Computed values

When the point defect Va_Ti[0] in TiCuAl2 [No. 123] (32-atom supercell, elemental reference states) is calculated with DFT-PBEsol, the formation energy is 1.9 eV. When GaAlP2(100) surface [No. 115] (13.4 Å thick film) is calculated with HSE06@PBE, the electron affinity χ is 4.3 eV. When the point defect Ga_Al[0] (site 2 of 5) in GaAl5N6 [No. 8] (cell size N_atoms = 36) is calculated with DFT (LDA), the average outward relaxation of the first-neighbor shell around the defect is 0.043 Å and the maximum change in position of a host atom is 0.051 Å. When a nanosheet of α-argentic fluoride [No. 61] (layer count 2) is calculated with PBE+D3(BJ), the mean NN distance is 2.089 Å, the thickness excluding van der Waals radii is 4.468 Å and the mean interlayer spacing ⟨d⟩ is 3.013 Å. When LiCaMg2(110) surface [No. 123] (5.1 Å thick film) is calculated with DFT-PBEsol, the work function is 2.1 eV. When CoPtSi4 [No. 166] is calculated with MACE-MPA-0 (machine-learned potential), the average volume per atom is 15 Å³/atom. We ran DFT-PBEsol on a neutral C interstitial in Be4ReGa [F-43m] (24-atom cell) and found that its DOS near EF (about ±0.4 eV) is 0.350 states/eV per atom. We ran SCAN on Si2GeSn [P3m1] and found that its calculated energy gap is 0.0 eV. When a neutral In vacancy (site 2 of 2) in YScInN3 [P3m1] (36-atom cell, from the pure elements) is calculated with DFT-PBEsol, the formation energy is 5.3 eV. When Ga substituting for Cd in spinel CdIn2O4 [Fd-3m] (1 in 4) is calculated with SCAN, the calculated largest gap near EF is 1.248 eV and the calculated ε(lowest unoccupied) − ε(highest occupied) is 0.000 eV. When the point defect Se_Cd[0] (site 2 of 2) in a sheet of Cd2AsPSe6 (30-atom supercell, elemental reference states) is calculated with DFT-r2SCAN (remark: doubtful: it includes the strain energy of another functional's geometry), the formation energy is 3.0 eV. We ran MACE-MPA-0 (machine-learned potential) on Ge2SnSiO8 [No. 1] and found that its θD from elastic constants is 305.5 K. We ran DFT-PBEsol on niobyl phosphate [No. 129] and found that its a-axis lattice constant is 6.445 Å, its lattice constant c is 4.060 Å, its calculated density is 4.015 g cm⁻³, its mean NN distance is 1.603 Å and its smallest interatomic separation is 1.535 Å. When the (10-10) surface of CoCu [P-3m1] (8.7 Å film) is calculated with RPBE (remark: doubtful: it includes the strain energy of another functional's geometry), the surface energy γ is 1.9 J/m2. When Li4SSe(11-20) surface [No. 166] (10.4 Å thick film) is calculated with revTPSS (remark: doubtful: it includes the strain energy of another functional's geometry), the surface energy γ is 0.5 J/m2. We ran HSE06@PBE on a nanosheet of CaCdBr4 [No. 10] (1-layer) and found that its ionisation energy is 8.2 eV.